* GaSb (F-43m) with Y on 3.12% of the Ga sites (5.5×10²⁰ cm⁻³), periodic array of neutral dopants, at the undoped r2SCAN+rVV10 lattice, site symmetry 3m, no spin-orbit coupling: TASK on r2SCAN geometries (remark: not checked against measurements; another form is close in energy, and other methods may prefer it) average energy above the valence band maximum of the Y d level in the conduction band 1.41 eV, Y d-band minimum in the conduction band (relative to EV) 1.13 eV, E_max(Y d level in CB) − Ev 1.52 eV, Y d-level filling in the conduction band 0.0 %, Y character of the Y d level in the conduction band 31 %